First-principles data

When an O atom (bonded to 2 Ga and 1 Zn; 2.70 Å from the defect) at an O vacancy holding one H (charge +1; as H on metal; the missing O was bonded to 2 In, 1 Ga and 1 Zn; nearest metals In at 2.0 Å, Zn at 2.2 Å, In at 2.8 Å, Ga at 3.3 Å and Ga at 3.5 Å) in non-crystalline InGaZnO4 formed by cooling at 270 kelvin per picosecond is calculated with HSE06 on r2SCAN geometries (remark: such values missed their lab check; a learned potential made the glass; includes a lasting rearrangement of the glass), the C_Q(¹⁷O) is 5.34 MHz.